Calculated properties

compound & space group & case & functional & remark & work function [eV] \\
\hline
CuPdHf & #123 & (110) surface plane, film thickness 7.1 Å & vdW-DF-C09 & - & 4.07 \\
Ag2TeS & #36 & (110) surface plane, film thickness 12.2 Å & DFT-PBEsol & - & 4.40 \\
RhIr3 & #139 & (100) surface plane, film thickness 9.5 Å & r2SCAN+rVV10 & - & 5.59 \\
Ni2ZrMg & - & (010) slab, film thickness ~10 Å, plane indexed on the ordered lattice, Cd replacing the outermost Mg atoms & BEEF-vdW & - & 4.13 \\
Al5CoIr4 & #123 & (110) surface plane, film thickness 6.3 Å & HSE12s & doubtful & 4.91 \\
Ag2Mg4Sr & #136 & (001) surface plane, film thickness 11.4 Å & SCAN+rVV10 & - & 3.62 \\
RhMnBaP2 & #119 & (100) surface plane, film thickness 5.9 Å & DFT-r2SCAN & doubtful & 3.40 \\
BiSnAu & #216 & (110) surface plane, film thickness 12.1 Å & DFT-PBEsol & - & 4.25 \\
Ru3Ta & - & (0001) slab, about 9 Å thick, with aluminum in place of the outermost ruthenium & DFT-PBEsol & - & 4.37 \\
GaNiYb & #62 & (001) surface plane, film thickness 7.3 Å & HSEsol & - & 2.57 \\
In2Ir2La & #139 & (100) surface plane, film thickness 6.4 Å & r2SCAN+SOC & - & 4.06 \\
OsHfAs & #189 & (10-10) surface plane, film thickness 5.6 Å & DFT-r2SCAN & - & 4.08 \\